Computed values

silver thioaluminate (AgAlS₂) in P3m1, #156, [11̄00]–[0001] shear strain: +3% | TPSS | calculated smallest direct gap 2.032 eV; vs measured: unstrained AgAlS2 (chalcopyrite, I-42d): band gap 3.13 eV